Computed values

Calculations on the reaction H2* → 2 H* on Si-terminated PtSi(011) (axes b < a < c) precovered with 6.3 Cl per nm² (lateral cell area: 1.58 nm²) with harmonic transition-state theory on optB88-vdW//rev-vdW-DF2 (remark: the same calculation in rev-vdW-DF2 missed its lab check on clean surfaces' barriers; the surface itself rearranges) yield a log₁₀ of the forward rate constant kf (s⁻¹) at 200 °C of 2.1, a log₁₀ of the forward rate constant kf (s⁻¹) at 300 °C of 3.3, a log₁₀ of the forward rate constant kf (s⁻¹) at 400 °C of 4.2, a 300 °C reverse rate constant per site at unit coverages, log10(k/s⁻¹) of 7.6 and a log₁₀ of the reaction probability per gas-surface collision at 300 °C, without blocking by the layer of -7.6. With harmonic transition-state theory on optB88-vdW//rev-vdW-DF2, we obtain for the splitting of surface-bound SiCl2OCH3 into surface-bound CH3O and SiCl2 on the Si-terminated (210) face of HfSi (b shortest, a longest) (remark: the same calculation in rev-vdW-DF2 missed its lab check on barriers) a log₁₀ of the forward rate constant kf (s⁻¹) at 200 °C of 7.3, a log₁₀ of the forward rate constant kf (s⁻¹) at 300 °C of 8.4, a log₁₀ of the forward rate constant kf (s⁻¹) at 400 °C of 9.1 and a 300 °C reverse rate constant per site at unit coverages, log10(k/s⁻¹) of 8.2. Calculations on RuF5* dissociation to RuF4* + F* on CO/Ru(0001) with 7.9 CO species/nm² (lateral cell area: 1.02 nm²) with harmonic transition-state theory on rev-vdW-DF2 (remark: this method missed its lab check on clean surfaces' barriers; may be too fast, as any rise to the separated fragments isn't counted) yield a log₁₀ of the forward rate constant kf (s⁻¹) at 200 °C of 11.3, a log₁₀ of the forward rate constant kf (s⁻¹) at 300 °C of 11.7, a log₁₀ of the forward rate constant kf (s⁻¹) at 400 °C of 11.9 and a log₁₀ of the reaction probability per gas-surface collision at 300 °C, without blocking by the layer of 0.0. Calculations on the surface reaction SiH4* → SiH3* + H* on silicon-terminated Mo3Si(110) precovered with 3.7 PF3/nm² (lateral cell area: 1.35 nm²) with harmonic transition-state theory on rev-vdW-DF2 (remark: this method missed its lab check on clean surfaces' barriers; the layer rearranges into a higher form than its reference, and a lower one may exist) yield a log₁₀ of the forward rate constant kf (s⁻¹) at 200 °C of 11.6, a log₁₀ of the forward rate constant kf (s⁻¹) at 300 °C of 12.0, a log₁₀ of the forward rate constant kf (s⁻¹) at 400 °C of 12.2, a 300 °C reverse rate constant per site at unit coverages, log10(k/s⁻¹) of 12.2 and a log₁₀ of the reaction probability per gas-surface collision at 300 °C, without blocking by the layer of 0.0. With harmonic transition-state theory on RPBE//rev-vdW-DF2, we obtain for the reaction Al(CH3CH(CH2)CH3)(Cp)* → Al(Cp)* + CH3CH(CH2)CH3* on Al/Cu-terminated θ-CuAl2(101) a log₁₀ of the forward rate constant kf (s⁻¹) at 200 °C of 6.6, a log₁₀ of the forward rate constant kf (s⁻¹) at 300 °C of 7.6, a log₁₀ of the forward rate constant kf (s⁻¹) at 400 °C of 8.4 and a 300 °C reverse rate constant per site at unit coverages, log10(k/s⁻¹) of 2.4. With harmonic transition-state theory on r²SCAN+rVV10//rev-vdW-DF2, we obtain for the reaction NiCp(NO)* → Ni(cyclo[CCHCHCHCH])(NO)* + H* on Ni/Si-terminated NiSi(010) (axes b < a < c) (remark: the same calculation in rev-vdW-DF2 missed its lab check on barriers) a log₁₀ of the forward rate constant kf (s⁻¹) at 200 °C of -0.6, a log₁₀ of the forward rate constant kf (s⁻¹) at 300 °C of 1.7, a log₁₀ of the forward rate constant kf (s⁻¹) at 400 °C of 3.3 and a log10 of the reactive sticking coefficient at 300 °C of 0.0. With harmonic transition-state theory on optB88-vdW//rev-vdW-DF2, we obtain for the reaction RhCp(CO)2* + O* → Rh(cyclo[CCHCHCHCH])(CO)2* + OH* on Rh(100) (remark: the same calculation in rev-vdW-DF2 missed its lab check on barriers; an adsorbate's ring lies on the surface, and has nearly left its metal) a log10(kf/s⁻¹) at 200 °C, per site at unit coverages of 0.5, a log10(kf/s⁻¹) at 300 °C, per site at unit coverages of 2.6, a log10(kf/s⁻¹) at 400 °C, per site at unit coverages of 4.1 and a 300 °C reverse rate constant per site at unit coverages, log10(k/s⁻¹) of -3.0. Calculations on the reaction Mo(C6H6)2* → Mo(cyclo[CCHCHCHCHCH])(C6H6)* + H* on Si-terminated tetragonal MoSi2(112) precovered with 3.6 N(CH3)2 per nm² (lateral cell area: 1.65 nm²) with harmonic transition-state theory on r²SCAN+rVV10//rev-vdW-DF2 (remark: the same calculation in rev-vdW-DF2 missed its lab check on clean surfaces' barriers; the surface itself rearranges; may be too fast, as any rise to the separated fragments isn't counted) yield a log₁₀ of the forward rate constant kf (s⁻¹) at 200 °C of -0.3, a log₁₀ of the forward rate constant kf (s⁻¹) at 300 °C of 1.8, a log₁₀ of the forward rate constant kf (s⁻¹) at 400 °C of 3.3 and a log₁₀ of the reaction probability per gas-surface collision at 300 °C, without blocking by the layer of -7.9.